DFT results

PBEsol predicts that NiCu2Al in F-43m (at 6 GPa) has a lattice parameter along the a axis of 5.642 Å, a calculated density of 7.870 g/cm^3, a mean NN distance of 2.443 Å, a shortest Al–neighbor distance in the first coordination shell of 2.443 Å, a first-shell Al bond distance (max.) of 2.443 Å and a ΔV/V of -3.276 %.
PBEsol predicts that CoAg in P-6m2 (spins alternating (0001) planes) has a lattice parameter along the a axis of 2.668 Å, a lattice constant c of 4.469 Å, a calculated density of 10.05 g/cm^3 and a mean NN distance of 2.668 Å.
r2SCAN predicts that GaAlBN3 in #156 (at 6 GPa) has a lattice parameter along the a axis of 2.941 Å, a lattice constant c of 7.242 Å, a calculated density of 4.577 g/cm^3, a mean NN distance of 1.720 Å, a shortest B–neighbor distance in the first coordination shell of 1.505 Å and a first-shell B bond distance (max.) of 1.505 Å.
PBEsol predicts that Ca2SnZrO6 in #225 (at 10 GPa) has a lattice parameter along the a axis of 7.971 Å, a calculated density of 5.064 g/cm^3, a mean NN distance of 2.150 Å, a shortest Zr–neighbor distance in the first coordination shell of 2.005 Å, a first-shell Zr bond distance (max.) of 2.005 Å and a ΔV/V of -5.216 %.